1. NiPS (P2_1/c): MACE-MPA-0 (machine-learned potential) heat of formation -0.36 eV per atom
2. HfTaNbC3 (P4mm), neutral C-site vacancy (next to 1 Hf, 4 Nb and 1 Ta), 48-atom cell, chemical potentials of the pure elements: DFT (r2SCAN) ΔEf 0.76 eV
3. ZnGa2SnN4 (Pmm2): DFT (r2SCAN) (remark: doubtful: the gap is so narrow that the bands may be inverted) orientationally averaged effective hole mass (harmonic average) 0.819 m0
4. Ga7N4P3 (R3m), Si replacing P (site 2 of 3), with 16.7% silicon: hybrid DFT (HSE06) theoretical HOMO-LUMO energy gap ΔEHL 0.000 eV
5. Fe3O4 (I41/amd): DFT-PBEsol density of states N(E) averaged over approximately EF ± 0.4 eV 0.861 states/eV per atom, spin polarization P close to the Fermi level -94.01 %, largest atomic spin magnetic moment 3.148 Bohr magnetons [measured: Fe3O4 (Fd-3m): ordered moment = 3.7 μB (powder, for Fe, 298 K, B (octahedral) site, room temperature uncertain)]
6. TiRu4Ge3(1 0 0) surface (I4/mmm), 6.4 Å thick film: r2SCAN+SOC density of states N(E) averaged over approximately EF ± 0.2 eV 0.614 states/eV per atom
7. Nb6RuAu (Pm-3), neutral Ru-site vacancy, 32-site supercell: BEEF-vdW density of states N(E) averaged over approximately EF ± 0.4 eV 1.022 states/eV per atom
8. Sr3Pd3GaSn2 (Amm2): PET-OMAD-S (machine-learned potential) B0 63 GPa